MgGeSbAs (space group Ama2, no. 40), C2 order with 58% unlike pairs / OFR2 / DOS within ~0.4 eV of EF: 0.270 states/eV per atom
TaPt3Se8 (space group C2/m, no. 12), at 8 GPa / r2SCAN+rVV10 / calculated energy gap: 0.0 eV
MnNi3Al2 (space group P-3m1) / DFT (PBEsol) / ΔEf: -0.5 eV atom⁻¹
CsCaClBr2 (space group Cmcm, no. 63) / HSE06+BSE / ground-state direct-exciton binding energy: 0.954 eV / spectral position of the lowest-energy bright exciton: 5.135 eV / refractive index at λ = 589 nm from the Bethe–Salpeter equation: 1.881